DFT-LDA gives CaPtPb2O6 (calcium platinum lead oxide) in Cmmm, No. 65 a formation energy per atom of -1.6 eV atom⁻¹.
DFT (PBEsol) predicts that intermetallic TiTaMo2 in Pmmm, No. 47 has a formation energy per atom of -0.1 eV atom⁻¹.
HSE06 hybrid DFT gives intermetallic Nb4TaMo3 in P4/mmm, No. 123 (remark: doubtful: it includes the strain energy of another functional's geometry) a formation energy per atom of -0.1 eV atom⁻¹.
PET-MAD-S 1.6 (machine-learned potential) predicts that In2GaAl2As5 (indium gallium aluminum arsenide) in R3m, No. 160 has a formation energy per atom of -0.5 eV atom⁻¹.
TPSS gives Mg5CdO6 (magnesium cadmium oxide) in Amm2, No. 38 (remark: doubtful: it includes the strain energy of another functional's geometry) a formation energy per atom of -2.4 eV atom⁻¹.
MS0 gives BaPtTe6 (barium platinum telluride) in P-1, No. 2 a formation energy per atom of -0.5 eV atom⁻¹.
DFT (PBEsol) gives Mg2GeZn2O5 in R3m, No. 160 a formation energy per atom of -1.7 eV atom⁻¹.
DFT (PBEsol) predicts that RbCu3SSe in P3m1, No. 156 has a formation energy per atom of -0.4 eV atom⁻¹.